Co(CO)3(NO) adsorbed on a full inhibitor layer of (dimethylamino)trimethylsilane (bound by SiMe3(NMe2) + H* → SiC3H9* + C2H7N; 2.8 per nm²) on amorphous SiO2 with 4.1 OH per nm² (1.45 nm² cell, gas at 10 Pa) was studied in transition-state theory on ωB97M-V//r2SCAN+rVV10 (remark: not checked against measurements; its electronic state is in doubt; one patch of a glass that a learned potential made; the slab has a lower form; with estimated vibrations), where its log10 θeq of the intact molecule at 250 °C, neglecting reactions equals -8.5.

Within r2SCAN+rVV10, tricarbonyl(trimethylenemethane)ruthenium adsorbed on β-Mo2N-type W2N(001), tetragonal, bare (simulation cell cross-section 1.46 nm²) (remark: not checked against measurements; the adsorbed molecule has a nearly broken bond; the slab has a lower form) is found to have an adsorption energy for molecular (undissociated) adsorption, negative if favorable of -5.27 eV.

Within transition-state theory on rev-vdW-DF2//r2SCAN+rVV10, the reaction SiH(NMe2)3 → Si(NMe2)3* + H* (SiH(NMe2)3 = tris(dimethylamino)silane) at a full inhibitor layer of aniline (bound by aniline → C6H6N* + ½ H2; 2.7 per nm²), less one molecule per cell, on bare W(110) (1.48 nm² cell, gas at 10 Pa) (remark: not checked against measurements; assumes that the H is carried off; with estimated vibrations) is found to have a log10(net TOF / s⁻¹) at 150 °C, without competing reactions of 0.0, a log10(net TOF / s⁻¹) at 250 °C, without competing reactions of -0.8 and a log10(net TOF / s⁻¹) at 350 °C, without competing reactions of -1.3.

Within r2SCAN+rVV10, bis(cyclopentadienyl)dimethylhafnium adsorbed on a full inhibitor layer of bis(dimethylamino)dimethylsilane (bound by SiMe2(NMe2)2 → SiC6H17N2* + ½ H2; 1.9 per nm²), less one molecule per cell, on bare Ru(0001) (1.57 nm² cell) is found to have a closest C···Ru contact, C of the molecule to Ru of the surface of 2.19 Å, a height of the precursor Hf atom above the topmost heavy atom of the undisturbed layer of -0.5 Å and a Bader charge of the adsorbate of -0.47 e.